First-principles data

* Mo₂VReTe₈ (space group #44), point defect Va_Te⁰ (site 2 of 4), 24-atom cell, from the pure elements: rVV10 (remark: doubtful: the cell, or its vacuum, may be too small for this result) formation energy 1.71 eV
* Ag₂GaGeTe₄ (space group #82), point defect Va_Ga⁰, 32-atom cell, from the pure elements: GGA-PBEsol formation energy 0.22 eV
* Ga2PSb (space group P1), neutral H interstitial, 32-atom cell, from the pure elements: rMS-RPBEl (remark: doubtful: it includes the strain energy of another functional's geometry) formation energy 1.79 eV
* TiRhCoIn (space group I-4m2), neutral Rh-on-Ti antisite, 32-atom cell, from the pure elements: GGA-PBEsol formation energy 1.98 eV
* ScMnFeB₂ (space group #119), point defect Nᵢ⁰, 25-atom cell, from the pure elements: GGA-PBEsol formation energy -0.47 eV
* K2TlInO4 (space group P2/m), neutral In-on-Tl antisite, 32-atom cell, from the pure elements: BLYP+D3(BJ) (remark: doubtful: it includes the strain energy of another functional's geometry) formation energy -2.40 eV
* HfSSe (space group P3m1), neutral Hf vacancy (site 5 of 5), 45-atom cell, from the pure elements: rev-vdW-DF2 formation energy 7.26 eV
* In4Ga2P3Sb3 (space group C2), neutral Ga-on-P antisite (next to 1 Ga and 3 In), 24-atom cell, from the pure elements: DFT-LDA (remark: doubtful: it includes the strain energy of another functional's geometry) formation energy 1.19 eV
* Hf₃B₂Bi (space group #194), point defect Nᵢ⁰, 36-atom cell, from the pure elements: GGA-PBEsol formation energy -0.98 eV
* ordered W₀.₂Mo₀.₈N (space group #187), point defect Va_Mo⁰ (site 1 of 2), 40-atom cell, from the pure elements: r2SCAN meta-GGA (remark: doubtful: the cells may differ in a second way, such as a distortion that only some of them made, so their differences needn't come from the stated change) formation energy -0.59 eV
* Pd₆AuAg (space group #123), point defect Pd_Ag⁰, 32-atom cell, from the pure elements: PET-MAD-S 1.6 (machine-learned potential) formation energy 0.07 eV
* CaCuSn (space group #157), point defect Va_Ca⁰, 27-atom cell, from the pure elements: GGA-PBEsol formation energy 2.55 eV
* CrPd₃ (space group #69), point defect Va_Pd⁰ (site 1 of 3), 32-atom cell, Pd-rich: SevenNet-0 (machine-learned potential) formation energy 1.32 eV
* Pd5CuSn2 (space group Pbam), neutral Sn-on-Pd antisite (site 2 of 3), 32-atom cell, from the pure elements: PET-OMAD-S (machine-learned potential) formation energy 1.06 eV
* La₄CoCl₅ (space group #12), point defect Va_Cl⁰ (site 1 of 3), 30-atom cell, from the pure elements: HSE06 hybrid DFT (remark: doubtful: it includes the strain energy of another functional's geometry) formation energy 4.37 eV
* GaAlNP (space group #31), point defect Nᵢ⁰, 32-atom cell, from the pure elements: MS-B86bl (remark: doubtful: it includes the strain energy of another functional's geometry) formation energy 1.16 eV